{"formula": "MgPb2SnTe3S", "sg": "Pm", "xc": "optB86b-vdW", "remark": "doubtful: it includes the strain energy of another functional's geometry", "ΔH_mix relative to MgPb2SnTe4 (P2/m) and MgPb2SnS4 (P2/m) [meV/atom]": 26.85}
{"formula": "SnPb2MgTe2S2", "sg": "P2/m, no. 10", "xc": "TM", "remark": "doubtful: the cell and its end members may not have kept one structure", "ΔH_mix relative to MgPb2SnTe4 (P2/m) and MgPb2SnS4 (P2/m) [meV/atom]": 86.92}